Computed values

YbCuSb in P63/mmc by r2SCAN → Drude plasma energy ħΩ_p 2.02 eV, root-mean-square Fermi velocity 4.07 ×10⁵ m/s, product of electrical resistivity ρ and carrier mean free path λ 54.5 ×10⁻¹⁶ Ω m², lowest free-carrier plasma energy 1.03 eV, ħω_p (max) 2.37 eV, resistivity–mean free path product along the best axis 41.9 ×10⁻¹⁶ Ω m²
In$_3$Zn$_2$Ti$_7$ in Fmmm, No. 69 by r2SCAN → volume per atom 17.8 Å3/atom